DFT results

| formula | space group | system | functional | result |
|---|---|---|---|---|
| tetragonal Ca2RuIr3Ge4 | P-4m2 | - | r2SCAN | N(EF) with SOC 0.43 per eV per atom |
| cubic EuCrF6 | Fm-3m | - | r²SCAN+U | calculated band gap 0.31 eV |
| tetragonal Sr2CuPtO6 | I4/m | - | r2SCAN | calculated band gap 0.00 eV |
| orthorhombic Fr2Se3 | Cmc21 | - | HSE06 | calculated smallest valence-to-conduction band separation at the same k-point 1.73 eV; calculated Eg^SOC 1.61 eV; calculated minimum direct band gap with spin-orbit coupling 1.71 eV |
| La4GeBiTe2 | P2/m | - | r²SCAN+rVV10 | Fermi-level DOS projected onto Te 5s orbitals (per eV per Te atom) 0.002; Fermi-level DOS projected onto Te 5p orbitals (per eV per Te atom) 0.050 |
| triclinic NiCrO3 | P-1 | - | r²SCAN+U | ratio of bulk modulus to shear modulus 2.05; vl 7.83 km/s; shear sound velocity 4.26 km/s; mean acoustic wave velocity 4.75 km/s; θ_Debye 666 K; minimum phonon thermal conductivity 2.0 W m-1 K-1 |
| AgAsSeO6 | P312 | - | r²SCAN shifted to the HSE06 gap | index of refraction at 589 nm for light polarized perpendicular to the c-axis 2.09; refractive index along the c axis at 589 nm 2.04 |
| monoclinic Y6BiSb2As3 | C2/m | 121Sb Mössbauer effect | r²SCAN+rVV10 | isomer shift (IS) at the Sb site relative to InSb 1.45 mm/s; antimony nuclear quadrupole coupling e²Qq -0.06 mm/s |
| tetragonal CrMnNi2 | I4/mmm | - | r2SCAN | atomic volume 11.7 Å^3/atom |
| tetragonal La2NTeF | I-4m2 | - | r2SCAN | E(VB) − E(VB−1) 0.00 eV |
| monoclinic K3Pu2TiS6 | C2/m | - | r2SCAN | electron effective mass along [010] 0.75 m0; effective mass of electrons at an angle of 8° to the crystallographic a axis 1.2 m0; me* at 8° from the ab-plane normal 3.3 m0 |
| KNi2O4 | P-1 | - | HSE06 | maximum absolute local magnetic moment on Ni (atomic-sphere integration) 0.86 Bohr magnetons; maximum absolute local magnetic moment on O (atomic-sphere integration) 0.12 Bohr magnetons |